| Crystal | Symmetry | Case | Theory | Remark | Result | experiment |
|---|---|---|---|---|---|---|
| triclinic ZnAl$_{2}$B$_{28}$ | P1, No. 1 | holes | HSE06 + SOC | - | S at carrier concentration 1e+18 cm⁻³ and T = 300 K 574 μV K⁻¹; S at carrier concentration 1e+19 cm⁻³ and T = 300 K 376 μV K⁻¹; S at carrier concentration 1e+20 cm⁻³ and T = 300 K 189 μV K⁻¹; S at carrier concentration 1e+21 cm⁻³ and T = 300 K 53 μV K⁻¹ | - |
| orthorhombic GeSeS | Pmm2, No. 25 | at T = 300 K | r²SCAN+rVV10 | - | frequency at which the normalised accumulated lattice thermal conductivity reaches 50% 61 cm-1; frequency at which the normalised accumulated lattice thermal conductivity reaches 90% 129 cm-1 | - |
| β-hafnium fluoride | - | - | DFT-HSE06 | - | optical permittivity ε$_{opt}$ 2.49; index of refraction 1.58; Δn 0.045; sub-bandgap reflectance 0.050; electronic polarizability 4.77 Å³ per formula unit | size of the birefringence 0.04 (at 589 nm) |
| cubic ZrSnF$_{6}$ | Fm$\bar{3}$m, No. 225 | holes | HSE06 + SOC | - | S at carrier concentration 1e+18 cm⁻³ and T = 300 K 580 μV K⁻¹; S at carrier concentration 1e+19 cm⁻³ and T = 300 K 382 μV K⁻¹; S at carrier concentration 1e+20 cm⁻³ and T = 300 K 195 μV K⁻¹; S at carrier concentration 1e+21 cm⁻³ and T = 300 K 64 μV K⁻¹ | - |
| monoclinic CaFeF$_{5}$ | P2$_{1}$/c, No. 14 | at T = 300 K | r²SCAN+U | - | phonon frequency at 50% of cumulative κ$_{lat}$ (grain size 100 nm) 70 cm-1; phonon frequency at 90% of cumulative κ$_{lat}$ (grain size 100 nm) 355 cm-1 | - |
| YCuSe2 | P3m1 | - | DFT-r2SCAN | without LO-TO splitting | highest Γ-point phonon frequency 221 cm-1 | - |
| Mg3MnN4 | Pmn21 | - | DFT-r2SCAN | - | mean vibrational wavenumber of the Mg sublattice 305 cm-1; mean vibrational wavenumber of the Mn sublattice 371 cm-1; mean vibrational wavenumber of the N sublattice 508 cm-1 | - |
| hexagonal lanthanum(III) fluoride (LaF$_{3}$) | P6$_{3}$/mmc, No. 194 | electrons | r²SCAN + SOC | The electrons are so heavy that they may hop rather than move in bands, which the calculation assumes | maximum PF/τ at 300 K 3.1 ×10¹⁰ W/(m K² s); maximum PF/τ at 600 K 1.9 ×10¹⁰ W/(m K² s); maximum PF/τ at 900 K 1.4 ×10¹⁰ W/(m K² s) | - |
| monoclinic Ag$_{2}$V$_{2}$O$_{7}$ | C2/m, No. 12 | - | r²SCAN and HSE06 | - | optical permittivity ε$_{opt}$ 5.71; ionic contribution to the dielectric constant 6.60; index of refraction 2.39; Δn 0.792; sub-bandgap reflectance 0.168; electronic polarizability 23.6 Å³ per formula unit | - |
| monoclinic Ba$_{3}$AsN | C2/m, No. 12 | holes | HSE06 + SOC | - | maximum PF/τ at 300 K 6.8 ×10¹⁰ W/(m K² s); maximum PF/τ at 600 K 18 ×10¹⁰ W/(m K² s); maximum PF/τ at 900 K 28 ×10¹⁰ W/(m K² s) | - |
| spinel tritin tetranitride | Fd$\bar{3}$m, No. 227 | - | DFT-r2SCAN | - | E$_{form}$ 0.08 eV/atom | - |
| Ba3SrCa2Te6 | C2/m | - | r²SCAN and r²SCAN+rVV10 | - | optical permittivity ε$_{opt}$ 5.62; ionic contribution to the dielectric constant 5.64; index of refraction 2.37; Δn 0.016; sub-bandgap reflectance 0.166; electronic polarizability 66.4 Å³ per formula unit | - |
| triclinic Ca$_{3}$MgFe$_{2}$(CO$_{3}$)$_{6}$ | P$\bar{1}$, No. 2 | at T = 600 K | r²SCAN+U | - | frequency at which the normalised accumulated lattice thermal conductivity reaches 50% 81 cm-1; frequency at which the normalised accumulated lattice thermal conductivity reaches 90% 207 cm-1 | - |
| β-tungsten silicide | - | - | DFT-HSE06 | - | optical permittivity ε$_{opt}$ 23.8; index of refraction 4.88; Δn 0.124; sub-bandgap reflectance 0.436; electronic polarizability 8.44 Å³ per formula unit | WSi2 (C11b, I4/mmm): refractive index 1.159 (single crystal, at 193.7 nm, in the basal plane, reflectivity and ellipsometry) |
| tetragonal Sr$_{2}$Pb$_{3}$ | P4/mbm, No. 127 | - | DFT-r2SCAN | - | superconducting critical temperature T$_{c}$ at μ* = 0.10 2.6 K; superconducting critical temperature T$_{c}$ at μ* = 0.16 1.5 K | - |
| cubic Rb$_{2}$CoF$_{6}$ | Fm$\bar{3}$m, No. 225 | - | r²SCAN+U and HSE06 | - | static dielectric constant κ 4.7 | - |
| cubic boron monophosphide | - | electrons | HSE06 + SOC | - | S at carrier concentration 1e+18 cm⁻³ and T = 900 K -671 μV K⁻¹; S at carrier concentration 1e+19 cm⁻³ and T = 900 K -473 μV K⁻¹; S at carrier concentration 1e+20 cm⁻³ and T = 900 K -278 μV K⁻¹; S at carrier concentration 1e+21 cm⁻³ and T = 900 K -113 μV K⁻¹ | - |
| trigonal ordered Mg$_{0.5}$Zn$_{0.5}$Se$_{0.5}$S$_{0.5}$ | P3m1, No. 156 | - | DFT-r2SCAN | - | constant-volume specific heat (Cv, 298 K) 0.453 J g⁻¹ K⁻¹ | - |
| cubic TaRu$_{3}$ | Pm$\bar{3}$m, No. 221 | - | DFT-r2SCAN | - | scattering efficiency of the strongest Raman-active phonon 0 ×10⁻⁹ per cm per sr; Raman efficiency summed over all modes 0 ×10⁻⁹ per cm per sr | - |
| SrNi2Al9 | P6/mmm | - | DFT-r2SCAN | - | superconducting critical temperature T$_{c}$ at μ* = 0.10 0.24 K; superconducting critical temperature T$_{c}$ at μ* = 0.16 0.00 K | - |
| tetragonal Zn$_{5}$Al$_{2}$S$_{8}$ | I$\bar{4}$m2, No. 119 | - | DFT-r2SCAN | - | vibrational contribution to the free energy at 50 K 44 meV per atom; vibrational contribution to the free energy at 100 K 41 meV per atom; vibrational contribution to the free energy at 200 K 27 meV per atom; vibrational contribution to the free energy at 298 K 3 meV per atom; vibrational contribution to the free energy at 600 K -110 meV per atom; vibrational contribution to the free energy at 1000 K -318 meV per atom | - |
| β-molybdenum digermanide | - | - | DFT-r2SCAN | - | TCR at 300 K 0.38 % per K; specific electrical resistance at 77 K 2.9 μΩ-cm; 8 nm wire resistivity at 300 K along the best of three axes 39 μΩ-cm; electronic mean free path λ at T = 300 K weighted by contribution to the current 23 nm; Drude relaxation time at 300 K 39 fs; Wiedemann–Franz electronic thermal conductivity at 300 K 27 W/(m K) | - |
| U2ZrS5 | Pnma | - | DFT-r2SCAN | - | average phonon frequency ⟨ω⟩ 190 cm-1; T$_{D}$ derived from the average phonon frequency 365 K; largest phonon DOS gap 9 cm-1; ZPE 35.4 meV per atom; constant-volume specific heat (Cv, 298 K) 0.253 J g⁻¹ K⁻¹ | - |
| monoclinic Ba$_{2}$CaMgAl$_{2}$F$_{14}$ | C2/c, No. 15 | - | DFT-r2SCAN | - | Al–F nearest-neighbor distance 1.77 Å; Mg–F nearest-neighbor distance 1.95 Å; Ca–F nearest-neighbor distance 2.22 Å; Ba–F nearest-neighbor distance 2.65 Å | - |
| tetragonal Ag$_{3}$AsSe$_{4}$ | I$\bar{4}$2m, No. 121 | - | r²SCAN+rVV10 | has imaginary modes | frequency of the most unstable phonon mode -24 cm-1 | - |
| orthorhombic Ca$_{3}$ZnAl$_{4}$O$_{10}$ | Pca2$_{1}$, No. 29 | - | DFT-r2SCAN | signs depend on the cell's orientation | piezoelectric matrix element d$_{15}$ (strain-charge form) -1.5 pC/N; piezoelectric matrix element d$_{24}$ (strain-charge form) -0.9 pC/N; piezoelectric matrix element d$_{31}$ (strain-charge form) -0.7 pC/N; piezoelectric matrix element d$_{32}$ (strain-charge form) -0.3 pC/N; piezoelectric matrix element d$_{33}$ (strain-charge form) 0.2 pC/N | - |
| Mg3ZnO4 | P4/mmm | - | DFT-r2SCAN | - | temperature derivative of thermal pressure in the a direction at 300 K 5.6 MPa/K; thermal pressure coefficient along the b axis at 300 K 5.6 MPa/K; thermal pressure coefficient along the c axis at 300 K 5.6 MPa/K | - |
| monoclinic Ba$_{3}$Si$_{2}$As$_{4}$ | C2/c, No. 15 | at T = 600 K | r²SCAN+rVV10 | - | lattice component of thermal conductivity (κ$_{l}$) 0.75 W/(m K); lattice thermal conductivity without isotope scattering 0.76 W/(m K); κ$_{lat}$ (grain size 100 nm) 0.64 W/(m K); lattice component of thermal diffusivity 0.56 mm²/s; C$_{V}$/V 1.35 MJ/(m³ K); specific-heat-weighted anharmonic phonon linewidth in percent of frequency 4.1 | - |
| monoclinic CdBeSe$_{2}$ | Cm, No. 8 | - | DFT-r2SCAN | - | constant-volume specific heat (Cv, 298 K) 0.319 J g⁻¹ K⁻¹ | - |
| rhombohedral CoSnF$_{6}$ | R$\bar{3}$, No. 148 | at T = 300 K | r²SCAN+U | - | force from third-order IFCs as % of that from second-order IFCs at classical thermal displacements 19; % of heat-carrying phonon scattering from 4ph processes 14; off-diagonal contribution to lattice thermal conductivity in percent 6 | - |
| FeTi2O5 | Cmcm | at 600 K | r²SCAN+U | - | median heat-carrier MFP 17 nm; κ-weighted median phonon speed 3.7 km s⁻¹; median relaxation time of heat-carrying phonons 4.2 ps | - |
| rhombohedral La$_{3}$MoO$_{6}$ | R$\bar{3}$, No. 148 | at T = 300 K | r²SCAN+U | - | phonon frequency at 50% of cumulative κ$_{lat}$ (grain size 100 nm) 60 cm-1; phonon frequency at 90% of cumulative κ$_{lat}$ (grain size 100 nm) 151 cm-1 | - |